Calculated properties

orthorhombic AlB₃N₄ [Imm2], pressure: 2 GPa
functional: PBE+D3
V/N: 10 A^3/atom

CdMgGa4O8 [F-43m], -1% biaxial strain in the (001) plane
functional: GFN1-xTB (tight binding)
energy relative to the unstrained structure: 0.611 meV per atom
mean in-plane stress σ∥ (positive = tensile): -0.824 GPa